Simulation summary

Task: estimate the GGA-PBEsol result for In4AsBi3 [P-43m] (remark: without LO-TO splitting).
Answer: ω_max(Γ) 182 1/cm

Q: What does EAM (force field) give for CoNiCu [Imm2, no. 44] (remark: without LO-TO splitting)?
A: The ω_max(Γ) is 266 1/cm.

Task: estimate the HSE03 result for LaZnPO [R-3m, no. 166] (-4.5% strain along [11-20], no Poisson relaxation) (remark: without LO-TO splitting).
Answer: ω_max(Γ) 425 1/cm

Q: What does r²SCAN give for SnAgGe [F-43m, no. 216] (keeping the SnPtGe lattice) (remark: without LO-TO splitting)?
A: The ω_max(Γ) is 165 1/cm.

Task: estimate the PET-OMat-S (machine-learned potential) result for Heusler TiCu2Al (under uniaxial strain of +1.5% in the [110] direction) (remark: without LO-TO splitting).
Answer: ω_max(Γ) 288 1/cm

Q: What does r²SCAN give for HfTaO4 [I4_1md, no. 109] (keeping the HfVO4 lattice) (remark: without LO-TO splitting)?
A: The ω_max(Γ) is 794 1/cm.

Task: estimate the HSE result for Au3InAl2 [P4/mmm, no. 123] (remark: without LO-TO splitting).
Answer: ω_max(Γ) 253 1/cm

Task: estimate the PET-MAD-S 1.6+D3(BJ) (machine-learned potential) result for SrN3F [P2_1/m, no. 11] (remark: without LO-TO splitting).
Answer: ω_max(Γ) 2175 1/cm

Q: What does r²SCAN give for VMnAl2 [F-43m, no. 216] (-3% strain along [110], no Poisson relaxation) (remark: without LO-TO splitting)?
A: The ω_max(Γ) is 456 1/cm.

Q: What does GGA-PBEsol give for Mg2Hg2ZnS5 [R3m, no. 160] ((11-20)-plane biaxial strain: -0.75%) (remark: without LO-TO splitting)?
A: The ω_max(Γ) is 388 1/cm.

Q: What does HSE give for Zn3Cd2HgTe6 [P3m1, no. 156] (remark: without LO-TO splitting)?
A: The ω_max(Γ) is 191 1/cm.

Task: estimate the r²SCAN result for Rb2PtSe2 [Immm, no. 71] (remark: without LO-TO splitting).
Answer: ω_max(Γ) 211 1/cm